First-principles data

a dielectric-dependent hybrid+SOC run on junction between β-Ga2O3 and β-Ga1.75Al0.25O3 (substrate: β-Al0.75Ga1.25O3(−201)) finished: conduction band offset (β-Ga1.75Al0.25O3 relative to β-Ga2O3) = 0.176 eV, computed energy gap of β-Ga2O3 = 5.21 eV, computed energy gap of β-Ga1.75Al0.25O3 = 5.42 eV
r2SCAN run on Gd in contact with InAs(110) finished: specific interfacial energy = -3.72 J/m2
HSE06+SOC run on junction between Mg0.75Cd0.25Te and CdTe (substrate: CdTe(001)) finished: conduction band offset (CdTe relative to Mg0.75Cd0.25Te) = -0.685 eV, valence band offset (Mg0.75Cd0.25Te relative to CdTe) = -0.477 eV, computed energy gap of Mg0.75Cd0.25Te = 2.43 eV, computed energy gap of CdTe = 1.27 eV
r2SCAN+rVV10 run on film of Pd2B(101) on FeAs2(010) (remark: this method failed a lab check: work of separation) finished: work of separation W_sep = 2.05 J/m2